First-principles data

LDA gives InB3N2P2 (P3m1) an average DOS within approximately ±0.2 eV of the Fermi level of 0.190 states/eV per atom.
LDA predicts that NbWSe4 (Cm) has an average DOS within approximately ±0.2 eV of the Fermi level of 0.519 states/eV per atom.
LDA predicts that Sc2Te2Se (I-4m2) has an average DOS within approximately ±0.2 eV of the Fermi level of 0.247 states/eV per atom.
PBEsol+D3(BJ) gives Sn2CSi (P3m1) (at 4.5 GPa) an average DOS within approximately ±0.2 eV of the Fermi level of 0.180 states/eV per atom and a Fermi velocity averaged over the Fermi surface of 3.908 10⁵ m/s.
r2SCAN gives Cd2Ge2N3I3 (R3) an average DOS within approximately ±0.2 eV of the Fermi level of 0.221 states/eV per atom.
r2SCAN predicts that PdLi3 (I4/mmm) (on the lattice of Li3In) has an average DOS within approximately ±0.2 eV of the Fermi level of 0.296 states/eV per atom and a Fermi velocity averaged over the Fermi surface of 6.988 10⁵ m/s.
PBE+D3(BJ) gives VWS2Se2 (P3m1) an average DOS within approximately ±0.2 eV of the Fermi level of 0.294 states/eV per atom, a spin polarization ratio near the Fermi energy of -36.77 % and a highest spin magnetic moment among all atomic sites of 0.733 Bohr magnetons.
vdW-DF-cx gives Au2CaSi2 (I4/mmm) an average DOS within approximately ±0.2 eV of the Fermi level of 0.280 states/eV per atom.
PBEsol gives Ni3Co (Cmmm) an average DOS within approximately ±0.2 eV of the Fermi level of 1.374 states/eV per atom, a Fermi velocity averaged over the Fermi surface of 2.448 10⁵ m/s, a spin polarization ratio near the Fermi energy of -77.46 % and a highest spin magnetic moment among all atomic sites of 1.661 Bohr magnetons. When Ni3Co (Fm-3m) is measured, the ordered moment is 1.9 μB (for Co, neutron diffraction).
r2SCAN+rVV10 predicts that Mn3HgS4 (P-3m1) (at 1.5 GPa) has an average DOS within approximately ±0.2 eV of the Fermi level of 0.416 states/eV per atom, a spin polarization ratio near the Fermi energy of 69.84 % and a highest spin magnetic moment among all atomic sites of 3.792 Bohr magnetons.
LDA+U predicts that VMoP2Cl2 (P-6m2) has an average DOS within approximately ±0.2 eV of the Fermi level of 0.977 states/eV per atom.
LDA predicts that Pt2S2SeTe (Cm) has an average DOS within approximately ±0.2 eV of the Fermi level of 0.236 states/eV per atom.
PBEsol predicts that LaPt2 (Fd-3m) (on the lattice of Mg2La) (remark: doubtful) has an average DOS within approximately ±0.2 eV of the Fermi level of 0.539 states/eV per atom.
GFN1-xTB (tight binding) gives GeC3Si6 (Cm) an average DOS within approximately ±0.2 eV of the Fermi level of 0.052 states/eV per atom.
r2SCAN gives SnInCu (I4mm) (at 1 GPa) (remark: doubtful) an average DOS within approximately ±0.2 eV of the Fermi level of 0.456 states/eV per atom and a Fermi velocity averaged over the Fermi surface of 9.796 10⁵ m/s.
WC predicts that LaH2 (Fm-3m) (on the lattice of LuH2) has an average DOS within approximately ±0.2 eV of the Fermi level of 0.227 states/eV per atom and a Fermi velocity averaged over the Fermi surface of 6.987 10⁵ m/s.
LDA predicts that ZrNiSi2 (Pmn21) (+1.6% biaxial strain in the (001) plane, other dimensions held) has an average DOS within approximately ±0.2 eV of the Fermi level of 0.274 states/eV per atom, a strain energy of 8.860 meV per atom and a mean in-plane stress (negative in compression) of 6.247 GPa.
PBE gives Cu3Te2 (P4mm) (+4.5% biaxial strain in the (001) plane, other dimensions held) an average DOS within approximately ±0.2 eV of the Fermi level of 0.468 states/eV per atom.
PBE gives CoSe (P63/mmc) an average DOS within approximately ±0.2 eV of the Fermi level of 0.903 states/eV per atom and a Fermi velocity averaged over the Fermi surface of 3.164 10⁵ m/s.
vdW-DF-cx gives Ti3Hf3N4 (R32) (at 8 GPa) an average DOS within approximately ±0.2 eV of the Fermi level of 0.393 states/eV per atom.
PBEsol gives rutile VO2 (P42/mnm) (+1% uniaxial strain along [100]) an average DOS within approximately ±0.2 eV of the Fermi level of 0.506 states/eV per atom, a spin polarization ratio near the Fermi energy of 82.40 %, a highest spin magnetic moment among all atomic sites of 0.800 Bohr magnetons, a strain energy of 0.435 meV per atom and a σ (uniaxial, tension positive) of 1.484 GPa.
PBE gives AlGaNAs (P3m1) (+1.5% shear strain between [0001] and [1-100]) an average DOS within approximately ±0.2 eV of the Fermi level of 0.144 states/eV per atom, a strain energy of 0.497 meV per atom and a shear stress σs of 0.616 GPa.
PBEsol predicts that β-tin-type InSb (I-4m2) (+0.8% biaxial strain in the (001) plane) has an average DOS within approximately ±0.2 eV of the Fermi level of 0.414 states/eV per atom, a Fermi velocity averaged over the Fermi surface of 11.92 10⁵ m/s and a mean in-plane stress (negative in compression) of 1.107 GPa.
rev-vdW-DF2 gives AlCuNBr (R3m) an average DOS within approximately ±0.2 eV of the Fermi level of 0.385 states/eV per atom and a Fermi velocity averaged over the Fermi surface of 3.038 10⁵ m/s.